Calculated properties

transition-state theory on optB88-vdW//r2SCAN+rVV10 run on amorphous SiO2 surface with an OH density of 4.1 nm⁻², bis(tert-butylimido)bis(dimethylamido)molybdenum adsorbed on a full inhibitor layer of acetic acid (bound by AcOH + OH* → C2H3O2* + H2O; 3.4 per nm²), less one molecule per cell,, 1.45 nm² cell (remark: not checked against measurements; one patch of a glass that a learned potential made; the slab has a lower form; with estimated vibrations) finished: Arrhenius activation energy for molecular desorption (250 °C) = 1.19 eV, common logarithm of k_des in s⁻¹ for the molecularly adsorbed species leaving intact at 150 °C = 5.6, common logarithm of k_des in s⁻¹ for the molecularly adsorbed species leaving intact at 250 °C = 8.3, common logarithm of k_des in s⁻¹ for the molecularly adsorbed species leaving intact at 350 °C = 10.1
transition-state theory on HSE06-D3(BJ)//r2SCAN+rVV10 run on amorphous Si3N4 with 4.3 NH2 and 4.3 NH per 100 Å² of surface, MoOF4 adsorbed on a full inhibitor layer of acetic acid (bound by AcOH + NH2* → C2H3O2* + NH3; 4.3 per nm²), 1.16 nm² cell (remark: not checked against measurements; one patch of a glass that a learned potential made; the slab has a lower form; with estimated vibrations) finished: Arrhenius activation energy for molecular desorption (400 °C) = 1.11 eV, common logarithm of k_des in s⁻¹ for the molecularly adsorbed species leaving intact at 250 °C = 5.1, common logarithm of k_des in s⁻¹ for the molecularly adsorbed species leaving intact at 400 °C = 7.5, common logarithm of k_des in s⁻¹ for the molecularly adsorbed species leaving intact at 550 °C = 9.0